We ran HSE06 on interstitial Zn complexed with a N-for-O substitution (Zn_i–N_O) in B4 ZnO (charge +2, spin 1/2, about C1 symmetry, nucleus: Zn with 3 O at 1.95 to 1.97 Å and 1 N at 2.09 Å, 2.09 Å from the atom with the most spin) (remark: the isotropic part lacks core polarization) and found that its isotropic part of the zinc-67 hyperfine coupling is -12.0 MHz and its ⁶⁷Zn anisotropic hyperfine constant b (A∥ = a + 2b) is 6.17 MHz.